First-principles data

Compound & Space group & Functional & Result & experiment \\
\hline
Na2AgAlP2 & Ibam, orthorhombic & r2SCAN shifted to the HSE06 gap & n (E ∥ a, λ = 589 nm) 3.23; real part of the refractive index for E ∥ b at 589 nm 3.03; index of refraction along c at a wavelength of 589 nm 3.41 & - \\
Mg2ZrS4 & Cmcm & r2SCAN shifted to the HSE06 gap & n (E ∥ a, λ = 589 nm) 3.04; real part of the refractive index for E ∥ b at 589 nm 2.98; index of refraction along c at a wavelength of 589 nm 2.80 & - \\
Na3Fe2Se4 & Pnma, orthorhombic & r2SCAN shifted to the HSE06 gap & n (E ∥ a, λ = 589 nm) 2.55; real part of the refractive index for E ∥ b at 589 nm 3.01; index of refraction along c at a wavelength of 589 nm 2.51 & - \\
SrCaPbCl6 & P4_2nm, tetragonal & r2SCAN shifted to the HSE06 gap + SOC & refractive index for 589 nm light polarised normal to the c axis 1.80; index of refraction along c at a wavelength of 589 nm 1.84 & - \\
LaCuPBr & R-3m, rhombohedral & r2SCAN+rVV10 shifted to the HSE06 gap & refractive index for 589 nm light polarised normal to the c axis 3.77; index of refraction along c at a wavelength of 589 nm 3.70 & - \\
PrCrO4Cl & C2/m, monoclinic & r2SCAN shifted to the HSE06 gap & real part of the refractive index for E ∥ b at 589 nm 2.01; n(589 nm) at 5° from c 2.16; refractive index at 589 nm nearly normal to the bc plane 2.20 & - \\
WMoSe2S2 & P3m1 & r2SCAN shifted to the HSE06 gap + SOC & refractive index for 589 nm light polarised normal to the c axis 4.80; index of refraction along c at a wavelength of 589 nm 3.30 & - \\
ordered Li2Te0.5S0.5 & P4/mmm, tetragonal & r2SCAN shifted to the HSE06 gap & refractive index for 589 nm light polarised normal to the c axis 2.15; index of refraction along c at a wavelength of 589 nm 2.18 & - \\
MgAl4O7 & C2/c, monoclinic & r2SCAN shifted to the HSE06 gap & index of refraction at 12° to the a-axis for a wavelength of 589 nm 1.61; real part of the refractive index for E ∥ b at 589 nm 1.61; n(589 nm) at 28° from c 1.63 & MgAl4O7 (spinel, Fd-3m): refractive index 1.724 (at 589 nm, synthetic, alumina-rich) \\
C6H8AgBrN2 & P2_1/c, monoclinic & r2SCAN+rVV10 shifted to the HSE06 gap & real part of the refractive index for E ∥ b at 589 nm 1.74; index of refraction at 28° to the a-axis for a wavelength of 589 nm 1.88; n(589 nm) at 17° from c 1.93 & - \\
isokite (CaMg(PO4)F) & - & r2SCAN shifted to the HSE06 gap & n (E ∥ a, λ = 589 nm) 1.61; index of refraction at 589 nm for light polarized perpendicular to the ab-plane 1.61; real part of the refractive index for E ∥ b at 589 nm 1.63 & refractive index 1.594 (isokite, at 589 nm, monoclinic) \\
Sr4Cu2O7 & P2_1/c, monoclinic & r2SCAN shifted to the HSE06 gap & refractive index along a* (λ = 589 nm) 2.68; index of refraction along c at a wavelength of 589 nm 3.37; real part of the refractive index for E ∥ b at 589 nm 3.47 & - \\
Rb2Ag2MgBr6 & C2/m, monoclinic & r2SCAN+rVV10 shifted to the HSE06 gap & n(589 nm) at 21° from c 1.84; real part of the refractive index for E ∥ b at 589 nm 1.89; index of refraction at 10° to the a-axis for a wavelength of 589 nm 1.94 & - \\
UBrClF & R3m, rhombohedral & r2SCAN+rVV10 shifted to the HSE06 gap & refractive index for 589 nm light polarised normal to the c axis 1.99; index of refraction along c at a wavelength of 589 nm 1.90 & - \\
Ba3Nb6Si4O26 & P-62m, hexagonal & r2SCAN shifted to the HSE06 gap & refractive index for 589 nm light polarised normal to the c axis 2.02; index of refraction along c at a wavelength of 589 nm 2.16 & - \\
NiMn2(PO4)3 & C2, monoclinic & r2SCAN+U shifted to the HSE06 gap & refractive index at 589 nm nearly normal to the bc plane 2.02; real part of the refractive index for E ∥ b at 589 nm 2.41; n(589 nm) at 3° from c 2.41 & - \\
K3HgZn2F9 & P-3m1, trigonal & r2SCAN shifted to the HSE06 gap & refractive index for 589 nm light polarised normal to the c axis 1.53; index of refraction along c at a wavelength of 589 nm 1.54 & - \\
SmHP4O12 & P-1, triclinic & r2SCAN shifted to the HSE06 gap & n(589 nm) at 51° from c 1.59; index of refraction at 46° to the a-axis for a wavelength of 589 nm 1.59; n(589 nm) at 47° from c 1.62 & - \\
SrSnF6 & P312, trigonal & r2SCAN shifted to the HSE06 gap & refractive index for 589 nm light polarised normal to the c axis 1.40; index of refraction along c at a wavelength of 589 nm 1.41 & - \\
KEuPS4 & Pnma, orthorhombic & r2SCAN+rVV10 shifted to the HSE06 gap & n (E ∥ a, λ = 589 nm) 2.15; real part of the refractive index for E ∥ b at 589 nm 2.27; index of refraction along c at a wavelength of 589 nm 2.24 & - \\
Na4NdSm3Se8 & R-3m, rhombohedral & r2SCAN+rVV10 shifted to the HSE06 gap & refractive index for 589 nm light polarised normal to the c axis 2.64; index of refraction along c at a wavelength of 589 nm 2.45 & - \\
TlErS2 & R-3m, rhombohedral & r2SCAN+rVV10 shifted to the HSE06 gap & refractive index for 589 nm light polarised normal to the c axis 2.74; index of refraction along c at a wavelength of 589 nm 2.86 & - \\
ZrTaN3 & Pnma, orthorhombic & r2SCAN shifted to the HSE06 gap & n (E ∥ a, λ = 589 nm) 3.73; real part of the refractive index for E ∥ b at 589 nm 4.24; index of refraction along c at a wavelength of 589 nm 3.25 & - \\
Y6RuCl10 & P-1, triclinic & r2SCAN+rVV10 shifted to the HSE06 gap & index of refraction at 589 nm along a principal axis tilted 34° from b 2.40; n(589 nm) at 42° from c 2.63; n(589 nm) at 51° from c 2.70 & - \\
Rb3Pu(PO4)2 & C2/m, monoclinic & r2SCAN shifted to the HSE06 gap & n(589 nm) at 15° from c 1.61; real part of the refractive index for E ∥ b at 589 nm 1.62; index of refraction at 14° to the a-axis for a wavelength of 589 nm 1.62 & - \\
TlScSe2 & P6_3/mmc, hexagonal & r2SCAN+rVV10 shifted to the HSE06 gap & refractive index for 589 nm light polarised normal to the c axis 3.16; index of refraction along c at a wavelength of 589 nm 3.32 & - \\
FrBi(SO4)2 & R-3, rhombohedral & r2SCAN shifted to the HSE06 gap + SOC & refractive index for 589 nm light polarised normal to the c axis 1.76; index of refraction along c at a wavelength of 589 nm 1.77 & - \\
Ag5AlF8 & I-4, tetragonal & r2SCAN shifted to the HSE06 gap & refractive index for 589 nm light polarised normal to the c axis 1.70; index of refraction along c at a wavelength of 589 nm 1.69 & - \\
Rb3Tl3HgF8 & R-3m & r2SCAN shifted to the HSE06 gap & refractive index for 589 nm light polarised normal to the c axis 1.70; index of refraction along c at a wavelength of 589 nm 1.71 & - \\
C14H15BrClN3O3 & P-1, triclinic & r2SCAN+rVV10 shifted to the HSE06 gap & index of refraction at 43° to the a-axis for a wavelength of 589 nm 1.37; n(589 nm) at 36° from c 1.66; index of refraction at 589 nm along a principal axis tilted 40° from b 2.03 & - \\
GaAlS3 & C2/m & r2SCAN+rVV10 shifted to the HSE06 gap & index of refraction at 26° to the a-axis for a wavelength of 589 nm 2.35; real part of the refractive index for E ∥ b at 589 nm 2.47; n(589 nm) at 31° from c 2.50 & - \\
FrSb(AsO4)2 & P-3, trigonal & r2SCAN shifted to the HSE06 gap & refractive index for 589 nm light polarised normal to the c axis 1.71; index of refraction along c at a wavelength of 589 nm 1.76 & - \\